RPBE on rescaled r2SCAN geometries predicts that a suspended (100)-oriented film, 0.8 nm in thickness, of Al [Fm-3m] (4 atomic layers, 300 K, current along [011]) (remark: not checked against measurements) has a ballistic conductance per unit width G/W of 15.7 G₀/nm, a ballistic conductance per unit cross-sectional area of 1.49 ×10¹⁵ S/m², a (G_bal/A)/(G_bal/A)_bulk of 1.04 and a bulk-normalized conductivity (CRTA, same τ as bulk) of 0.952.
PBEsol on rescaled r2SCAN geometries gives a suspended (100)-oriented film, 0.66 nm in thickness, of P1 Ta1 [I4_1md] (4 atomic layers, 300 K, current along [001]) (remark: not checked against measurements) a conductance per unit width in the ballistic limit (Fermi energy shifted by -0.2 eV) of 1.43 G₀/nm, a conductance per unit width in the ballistic limit (Fermi energy shifted by -0.1 eV) of 1.26 G₀/nm, a conductance per unit width in the ballistic limit (Fermi energy shifted by +0.1 eV) of 2.44 G₀/nm and a conductance per unit width in the ballistic limit (Fermi energy shifted by +0.2 eV) of 3.32 G₀/nm.
PBEsol + non-self-consistent spin-orbit coupling on rescaled r2SCAN geometries gives a suspended (112)-oriented film, 1.09 nm in thickness, of Nb1 P1 [I4_1md] (10 atomic layers, unlike faces with the top one Nb-terminated, 300 K, current along [11-1]) (remark: not checked against measurements; functionals differ widely on its moments) a ballistic conductance per unit width G/W of 2.33 G₀/nm, a ballistic conductance per unit cross-sectional area of 0.166 ×10¹⁵ S/m², a (G_bal/A)/(G_bal/A)_bulk of 4.72 and a bulk-normalized conductivity (CRTA, same τ as bulk) of 2.75.
PBEsol on rescaled r2SCAN geometries gives a free-standing 1.17 nm thick (110) film of Au [Fm-3m] (8 atomic layers, 300 K, current along [001]) (remark: not checked against measurements) a ballistic conductance per unit width G/W of 11.0 G₀/nm, a ballistic conductance per unit cross-sectional area of 0.739 ×10¹⁵ S/m², a (G_bal/A)/(G_bal/A)_bulk of 0.837 and a bulk-normalized conductivity (CRTA, same τ as bulk) of 0.695.
PBEsol on rescaled r2SCAN geometries gives a free-standing 0.44 nm thick (100) film of CoSi [P213] (8 atomic layers, both faces Co/Si-terminated and cut 1.32 Å above the next Co/Si layer, 300 K, current along the more conductive in-plane <100> axis) (remark: not checked against measurements; functionals differ widely on its moments) a conductance per unit width in the ballistic limit (Fermi energy shifted by -0.2 eV) of 2.53 G₀/nm, a conductance per unit width in the ballistic limit (Fermi energy shifted by -0.1 eV) of 3.01 G₀/nm, a conductance per unit width in the ballistic limit (Fermi energy shifted by +0.1 eV) of 4.00 G₀/nm and a conductance per unit width in the ballistic limit (Fermi energy shifted by +0.2 eV) of 3.58 G₀/nm.
PBEsol on rescaled r2SCAN geometries gives a free-standing 0.65 nm thick (100) film of TiSi [Pnma] (8 atomic layers, both faces Ti-terminated and cut 0.86 Å above the next Si layer, 300 K, current along [010]) (remark: not checked against measurements; very sensitive to the Fermi level) a ballistic conductance per unit width G/W of 1.20 G₀/nm, a ballistic conductance per unit cross-sectional area of 0.144 ×10¹⁵ S/m², a (G_bal/A)/(G_bal/A)_bulk of 0.548 and a bulk-normalized conductivity (CRTA, same τ as bulk) of 0.336.
RPBE on rescaled r2SCAN geometries gives a suspended (111)-oriented film, 1.11 nm in thickness, of Ir [Fm-3m] (5 atomic layers, with 7.8 F atoms/nm² adsorbed in an ordered layer on the top face, 300 K, current along [10-1]) (remark: not checked against measurements) a ballistic conductance per unit width G/W of 21.0 G₀/nm, a ballistic conductance per unit cross-sectional area of 1.45 ×10¹⁵ S/m², a (G_bal/A)/(G_bal/A)_bulk of 0.728, a bulk-normalized conductivity (CRTA, same τ as bulk) of 0.498 and a ballistic conductance relative to the clean film along the same crystal direction of 0.809.
PBEsol on rescaled r2SCAN geometries gives a suspended (100)-oriented film, 0.23 nm in thickness, of N1 Zr1 [Fm-3m] (1 atomic layer, 300 K, current along [001]) (remark: not checked against measurements; a slightly lower magnetic state may exist) a ballistic conductance per unit width G/W of 4.53 G₀/nm, a ballistic conductance per unit cross-sectional area of 1.54 ×10¹⁵ S/m², a (G_bal/A)/(G_bal/A)_bulk of 1.46 and a bulk-normalized conductivity (CRTA, same τ as bulk) of 0.772.
r2SCAN gives a suspended (110)-oriented film, 1.79 nm in thickness, of W [Im-3m] (8 atomic layers, 300 K, current along [001]) (remark: not checked against measurements) a conductance per unit width in the ballistic limit (Fermi energy shifted by -0.2 eV) of 22.5 G₀/nm, a conductance per unit width in the ballistic limit (Fermi energy shifted by -0.1 eV) of 23.3 G₀/nm, a conductance per unit width in the ballistic limit (Fermi energy shifted by +0.1 eV) of 26.5 G₀/nm and a conductance per unit width in the ballistic limit (Fermi energy shifted by +0.2 eV) of 28.2 G₀/nm.
RPBE on rescaled r2SCAN geometries predicts that a free-standing 1.29 nm thick (100) film of NiAl [Pm-3m] (9 atomic layers, both faces Al-terminated, with 6.1 N atoms/nm² adsorbed in an ordered layer on the top face, 300 K, current along [010]) (remark: not checked against measurements) has a conductance per unit width in the ballistic limit (Fermi energy shifted by -0.2 eV) of 13.3 G₀/nm, a conductance per unit width in the ballistic limit (Fermi energy shifted by -0.1 eV) of 13.2 G₀/nm, a conductance per unit width in the ballistic limit (Fermi energy shifted by +0.1 eV) of 14.6 G₀/nm and a conductance per unit width in the ballistic limit (Fermi energy shifted by +0.2 eV) of 14.3 G₀/nm.
PBEsol on rescaled r2SCAN geometries gives a suspended (100)-oriented film, 0.63 nm in thickness, of Mo [Im-3m] (4 atomic layers, with 10.1 Cl atoms/nm² adsorbed in an ordered layer on the top face, 300 K, current along [001]) (remark: not checked against measurements; the adsorbed atoms are so close that they probably repel and overlap) a conductance per unit width in the ballistic limit (Fermi energy shifted by -0.2 eV) of 8.35 G₀/nm, a conductance per unit width in the ballistic limit (Fermi energy shifted by -0.1 eV) of 6.58 G₀/nm, a conductance per unit width in the ballistic limit (Fermi energy shifted by +0.1 eV) of 6.30 G₀/nm and a conductance per unit width in the ballistic limit (Fermi energy shifted by +0.2 eV) of 7.18 G₀/nm.
PBEsol + non-self-consistent spin-orbit coupling on rescaled r2SCAN geometries gives a suspended (111)-oriented film, 1.81 nm in thickness, of Ta [Im-3m] (19 atomic layers, 300 K, current along [10-1]) (remark: not checked against measurements; functionals differ widely on its moments) a ballistic conductance per unit width G/W of 15.8 G₀/nm, a ballistic conductance per unit cross-sectional area of 0.681 ×10¹⁵ S/m², a (G_bal/A)/(G_bal/A)_bulk of 0.377 and a bulk-normalized conductivity (CRTA, same τ as bulk) of 0.141.
PBEsol on rescaled r2SCAN geometries gives a suspended (100)-oriented film, 1.28 nm in thickness, of Ni1 Si1 [Pnma] (20 atomic layers, both faces Si-terminated and cut 0.87 Å above the next Ni layer, 300 K, current along [001]) (remark: not checked against measurements) a ballistic conductance per unit width G/W of 6.37 G₀/nm, a ballistic conductance per unit cross-sectional area of 0.387 ×10¹⁵ S/m², a (G_bal/A)/(G_bal/A)_bulk of 0.756 and a bulk-normalized conductivity (CRTA, same τ as bulk) of 0.393.
PBEsol on rescaled r2SCAN geometries predicts that a suspended (110)-oriented film, 1.9 nm in thickness, of Al1 Ru1 [Pm-3m] (9 atomic layers, 300 K, current along [1-10]) (remark: not checked against measurements; functionals differ widely on its moments) has a ballistic conductance per unit width G/W of 22.9 G₀/nm, a ballistic conductance per unit cross-sectional area of 0.937 ×10¹⁵ S/m², a (G_bal/A)/(G_bal/A)_bulk of 0.684 and a bulk-normalized conductivity (CRTA, same τ as bulk) of 0.538.
PBEsol on rescaled r2SCAN geometries predicts that a free-standing 3.01 nm thick (110) film of CoSi2 [Fm-3m] (16 atomic layers, 300 K, current along [1-10]) (remark: not checked against measurements) has a ballistic conductance per unit width G/W of 27.6 G₀/nm, a ballistic conductance per unit cross-sectional area of 0.712 ×10¹⁵ S/m², a (G_bal/A)/(G_bal/A)_bulk of 0.885 and a bulk-normalized conductivity (CRTA, same τ as bulk) of 0.761.
PBEsol on rescaled r2SCAN geometries gives a suspended (100)-oriented film, 0.45 nm in thickness, of Ni1 Si2 [Fm-3m] (3 atomic layers, both faces Si-terminated, 300 K, current along [001]) (remark: not checked against measurements) a ballistic conductance per unit width G/W of 8.65 G₀/nm, a ballistic conductance per unit cross-sectional area of 1.49 ×10¹⁵ S/m², a (G_bal/A)/(G_bal/A)_bulk of 2.70 and a bulk-normalized conductivity (CRTA, same τ as bulk) of 3.54.
PBEsol + non-self-consistent spin-orbit coupling on rescaled r2SCAN geometries predicts that a free-standing 0.59 nm thick (001) film of NbAs [I41md] (4 atomic layers, unlike faces with the top one Nb-terminated, with 8.3 F atoms/nm² adsorbed in an ordered layer on the top face, 300 K, current along the more conductive in-plane <100> axis) (remark: not checked against measurements; functionals differ widely on its moments) has a ballistic conductance per unit width G/W of 5.72 G₀/nm, a ballistic conductance per unit cross-sectional area of 0.759 ×10¹⁵ S/m², a (G_bal/A)/(G_bal/A)_bulk of 16.4 and a bulk-normalized conductivity (CRTA, same τ as bulk) of 13.8.
RPBE on rescaled r2SCAN geometries gives a free-standing 1.05 nm thick (110) film of RhAl [Pm-3m] (5 atomic layers, with 8 N atoms/nm² adsorbed in an ordered layer on the top face, 300 K, current along [001]) (remark: not checked against measurements; functionals differ widely on its moments) a conductance per unit width in the ballistic limit (Fermi energy shifted by -0.2 eV) of 8.93 G₀/nm, a conductance per unit width in the ballistic limit (Fermi energy shifted by -0.1 eV) of 8.79 G₀/nm, a conductance per unit width in the ballistic limit (Fermi energy shifted by +0.1 eV) of 7.13 G₀/nm and a conductance per unit width in the ballistic limit (Fermi energy shifted by +0.2 eV) of 6.44 G₀/nm.
r2SCAN gives a free-standing 1.76 nm thick (11-20) film of Ru [P63/mmc] (13 atomic layers, 300 K, current along [1-100]) (remark: not checked against measurements; magnetic here, unlike the bulk, perhaps spuriously; functionals differ widely on its moments) a conductance per unit width in the ballistic limit (Fermi energy shifted by -0.2 eV) of 15.5 G₀/nm, a conductance per unit width in the ballistic limit (Fermi energy shifted by -0.1 eV) of 16.5 G₀/nm, a conductance per unit width in the ballistic limit (Fermi energy shifted by +0.1 eV) of 18.4 G₀/nm and a conductance per unit width in the ballistic limit (Fermi energy shifted by +0.2 eV) of 19.7 G₀/nm.
PBEsol gives a suspended (100)-oriented film, 1.76 nm in thickness, of Pt [Fm-3m] (9 atomic layers, 300 K, current along [011]) (remark: not checked against measurements) a ballistic conductance per unit width G/W of 37.6 G₀/nm, a ballistic conductance per unit cross-sectional area of 1.65 ×10¹⁵ S/m², a (G_bal/A)/(G_bal/A)_bulk of 0.773 and a bulk-normalized conductivity (CRTA, same τ as bulk) of 0.563.
r2SCAN gives a free-standing 0.93 nm thick (100) film of Mo3Al [Pm-3n] (7 atomic layers, both faces Al/Mo-terminated, 300 K, current along the more conductive in-plane <100> axis) (remark: not checked against measurements) a conductance per unit width in the ballistic limit (Fermi energy shifted by -0.2 eV) of 7.52 G₀/nm, a conductance per unit width in the ballistic limit (Fermi energy shifted by -0.1 eV) of 7.77 G₀/nm, a conductance per unit width in the ballistic limit (Fermi energy shifted by +0.1 eV) of 6.75 G₀/nm and a conductance per unit width in the ballistic limit (Fermi energy shifted by +0.2 eV) of 7.24 G₀/nm.
PBEsol gives a suspended (10-10)-oriented film, 0.64 nm in thickness, of Co [P6_3/mmc] (6 atomic layers, both faces Co-terminated and cut 0.71 Å above the next layer, 300 K, current along [0001]) (remark: not checked against measurements) a conductance per unit width in the ballistic limit (Fermi energy shifted by -0.2 eV) of 8.38 G₀/nm, a conductance per unit width in the ballistic limit (Fermi energy shifted by -0.1 eV) of 8.04 G₀/nm, a conductance per unit width in the ballistic limit (Fermi energy shifted by +0.1 eV) of 7.55 G₀/nm and a conductance per unit width in the ballistic limit (Fermi energy shifted by +0.2 eV) of 9.48 G₀/nm.
PBEsol on rescaled r2SCAN geometries gives a suspended (100)-oriented film, 2.32 nm in thickness, of Cu [Fm-3m] (13 atomic layers, 300 K, current along [001]) (remark: not checked against measurements) a ballistic conductance per unit width G/W of 31.8 G₀/nm, a ballistic conductance per unit cross-sectional area of 1.07 ×10¹⁵ S/m², a (G_bal/A)/(G_bal/A)_bulk of 0.953 and a bulk-normalized conductivity (CRTA, same τ as bulk) of 0.921.
PBEsol + non-self-consistent spin-orbit coupling on rescaled r2SCAN geometries predicts that a free-standing 0.18 nm thick (010) film of PtSi [Pnma] (1 atomic layer, 300 K, current along [100]) (remark: not checked against measurements; as cut, the layer is separate chains rather than a bonded sheet; partly reconstructed from the ideal cut) has a ballistic conductance per unit width G/W of 0.961 G₀/nm, a ballistic conductance per unit cross-sectional area of 0.414 ×10¹⁵ S/m², a (G_bal/A)/(G_bal/A)_bulk of 0.919 and a bulk-normalized conductivity (CRTA, same τ as bulk) of 0.384.